Calculated properties

α-cristobalite SiO2(101) with 2.4 OSiMe3 and 2.4 OH per nm², surface Si atom (bonded to O and 2 C, and to Si of the adsorbate; 1.4 Å below the adsorbate-free surface's top heavy atom) beside reacted SiF2 (turned into CH3F2Si (with CH3 from the slab, on Si)), coverage 0.61 per nm²; HSE06 ΔSCF on r²SCAN+rVV10 geometries (remark: its lab check passed, but had no case like this; one of several forms of this termination; other products may be lower); E$_B$(Si 2p3/2) (adsorbate-free surface E$_{vac}$ = 0, calibrated to one experimental line): 105.84 eV; XPS chemical shift of Si 2p3/2 from the substrate component: -2.02 eV
bare silicon (111) in the adatom and rest-atom (2×2) reconstruction, surface Si atom (bonded to 3 Si, and to S of the adsorbate; 0.2 Å above the adsorbate-free surface's top heavy atom) beside reacted H2S (split into SH (on Si) and H (on Si)), coverage 0.65 per nm²; PBEsol ΔSCF on r²SCAN+rVV10 geometries (remark: its lab check passed, but had no case like this; the real surface's full reconstruction is left out; other products may be lower); E$_B$(Si 2p3/2) (adsorbate-free surface E$_{vac}$ = 0, calibrated to one experimental line): 104.92 eV; XPS chemical shift of Si 2p3/2 from the substrate component: 0.69 eV
Si$_{0.5}$Ge$_{0.5}$(100)-p(2×2) (clean, asymmetric-dimer model), surface Si atom (bonded to Si and 2 Ge, and to C of the adsorbate; 0.5 Å below the adsorbate-free surface's top heavy atom) beside intact adsorbed RuCp2, coverage 0.82 per nm²; PBEsol ΔSCF on r²SCAN+rVV10 geometries (remark: its lab check passed, but had no case like this; one random arrangement of the alloy; partly dissociated, with a bond stretched by over 18%); E$_B$(Si 2p3/2) (adsorbate-free surface E$_{vac}$ = 0, calibrated to one experimental line): 104.25 eV; XPS chemical shift of Si 2p3/2 from the substrate component: -0.05 eV
pristine Pt(111), Si atom (in C6H14NSi; bonded to N, and to 3 Pt of the surface) of reacted SiH3(NiPr2) (split into C6H14NSi (on Pt) and 3 × H (on Pt)), coverage 0.94 per nm²; RPBE ΔSCF on r²SCAN+rVV10 geometries (remark: its lab check passed, but had no case like this; other products may be lower); Si 2p3/2 core-level binding energy (CLBE, Fermi-level reference, aligned to one measured peak): 99.77 eV